We ran GGA-PBEsol on Nb2IrCo3 [R-3m] and found that its density of states within about 0.4 eV of the Fermi energy is 1.461 states/eV per atom.
When CuNi4Co [P4/mmm] is calculated with SevenNet-l3i5 (machine-learned potential), the cell volume per atom is 11 A^3/atom.
We ran LDA on a (100)-oriented FeNbGe surface [Pnma] (12.5 Å film) and found that its density of states within about 0.2 eV of the Fermi energy is 0.905 states/eV per atom.
We ran r²SCAN on a Mo-on-Nb substitution in NiNb2 [I4/mcm] (1 in 16) and found that its density of states within about 0.4 eV of the Fermi energy is 0.990 states/eV per atom.
When ZnZrHfMg [P4mm] is calculated with HSE06 (remark: doubtful: it includes the strain energy of another functional's geometry), the formation energy from the elements is -0.1 eV/atom.
We ran MS1 on InTaO3 [C2/m] (remark: doubtful) and found that its harmonic mean of the directional hole effective masses is 1.636 m_e.
We ran GGA-PBEsol on a Hf-on-Ta substitution in Pd4TaMg3 [P4/mmm] (1 in 4) and found that its substitution energy E_sub is -0.7 eV.
When neutral Te on the Ge site (6-fold site) in Ge2STe [R3m] (28-atom cell) is calculated with GGA-PBEsol, the average nearest-neighbor outward relaxation at the defect site is 0.182 Å and the greatest distance moved by any host atom is 0.368 Å.
We ran r²SCAN on a neutral vacant Pt site (site 2 of 2) in Ni12Pt2Si7 [P-6] (42-atom cell) and found that its average nearest-neighbor outward relaxation at the defect site is -0.015 Å and its greatest distance moved by any host atom is 0.040 Å.
We ran HSE06 on a (110)-oriented PtRh surface [I4_1/amd] (5.4 Å film) and found that its computed bandgap energy is 0.0 eV.
When WO3 [P-421m] is calculated with r²SCAN, the lattice parameter a is 7.565 Å and the c is 3.898 Å.
When BiCdCu [F-43m] is calculated with HSE06, the computed bandgap energy is 0.0 eV.
We ran HSE06 on a (11-20)-oriented RhBaO6I surface [P312] (7.9 Å film) and found that its VBM depth below vacuum is 6.4 eV.
We ran r²SCAN on a (11-20)-oriented Ge2HfTiO6 surface [R3m] (11.2 Å film) and found that its specific surface energy is 0.7 J/m^2.
We ran PET-OMat-S (machine-learned potential) on an Au-on-Ru substitution in Ru2B3 [P6_3/mmc] (1 in 16) and found that its substitution energy E_sub is 3.7 eV.
We ran MACE-MPA-0 (machine-learned potential) on Au2Cu2ZrLi [Imm2] and found that its bulk modulus B0 is 112 GPa.